Calculated properties

DFT-r2SCAN predicts that N6TaZr5 [C2/m, monoclinic] has a minimum Ta–N interatomic distance of 2.23 angstrom and a minimum Zr–N interatomic distance of 2.27 angstrom. r2SCAN+U gives Ni2O6Pa [C2/m, monoclinic] a minimum Ni–O interatomic distance of 1.84 angstrom and a minimum Pa–O interatomic distance of 2.13 angstrom. DFT-r2SCAN predicts that CrS4SnZn [Imma, orthorhombic] has a minimum Zn–S interatomic distance of 2.36 angstrom, a minimum Cr–S interatomic distance of 2.41 angstrom and a minimum Sn–S interatomic distance of 2.62 angstrom. r2SCAN+rVV10 predicts that AgBr6RbSc [P312, trigonal] has a minimum Sc–Br interatomic distance of 2.65 angstrom, a minimum Ag–Br interatomic distance of 2.74 angstrom and a minimum Rb–Br interatomic distance of 3.36 angstrom. r2SCAN+rVV10 predicts that BaPaS6Ta [P-31c, trigonal] has a minimum Ta–S interatomic distance of 2.45 angstrom, a minimum Pa–S interatomic distance of 2.63 angstrom and a minimum Ba–S interatomic distance of 3.14 angstrom. DFT-r2SCAN predicts that HfPt6Zn [P4/mmm, tetragonal] has a shortest Pt–Pt bond length of 2.76 angstrom, a minimum Pt–Zn interatomic distance of 2.76 angstrom and a minimum Hf–Pt interatomic distance of 2.81 angstrom. DFT-r2SCAN gives Ni5TeZn [P4/mmm, tetragonal] a shortest Ni–Ni bond length of 2.48 angstrom, a minimum Ni–Zn interatomic distance of 2.48 angstrom and a minimum Ni–Te interatomic distance of 2.53 angstrom. r2SCAN+rVV10 predicts that Rb2PdBr3F [Amm2] has a minimum Pd–F interatomic distance of 2.05 angstrom, a minimum Pd–Br interatomic distance of 2.39 angstrom and a minimum Rb–F interatomic distance of 2.88 angstrom. DFT-r2SCAN predicts that AuGa3Hf4 [Pmm2, orthorhombic] has a shortest Ga–Ga bond length of 2.53 angstrom, a minimum Au–Ga interatomic distance of 2.60 angstrom and a minimum Hf–Ga interatomic distance of 2.75 angstrom. r2SCAN+U gives MoO8RbW2 [P-3m1, trigonal] a minimum W–O interatomic distance of 1.74 angstrom, a minimum Mo–O interatomic distance of 2.09 angstrom and a minimum Rb–O interatomic distance of 3.01 angstrom. r2SCAN+U predicts that FeAs3O9 [Cc] has a minimum As–O interatomic distance of 1.64 angstrom and a minimum Fe–O interatomic distance of 1.99 angstrom. r2SCAN+rVV10 predicts that Au2BaGeS4 [I222, orthorhombic] has a minimum Ge–S interatomic distance of 2.24 angstrom, a minimum Au–S interatomic distance of 2.33 angstrom and a minimum Ba–S interatomic distance of 3.26 angstrom.